pristine TiN(100), reaction Ru(EtCp)(NC4H4) → Ru(EtCp)* + NC4H4* (Ru(EtCp)(NC4H4) = (ethylcyclopentadienyl)(pyrrolyl)ruthenium), 1.16 nm² cell / RPBE//r²SCAN+rVV10 (remark: r2SCAN+rVV10 missed its lab check on barriers; a higher saddle may lie on the way; an approximate top, which may be no true saddle) / apparent barrier (transition state vs. separated reactants) 1.54 eV
tungsten (110) surface with an ordered (2×1) oxygen adlayer in three-fold hollows at half-monolayer coverage, reaction HfCl4 → HfCl3* + Cl* at a full inhibitor layer of (dimethylamino)trimethylsilane (bound by SiMe3(NMe2) → SiC3H9* + C2H6N*; 1.2 per nm²), less one molecule per cell,, 1.70 nm² cell / r²SCAN+rVV10 (remark: not checked against measurements) / apparent barrier (transition state vs. separated reactants) -2.16 eV / activation barrier from the adsorbed state 0.10 eV / reaction energy to the adsorbed products, relative to the separated reactants -2.27 eV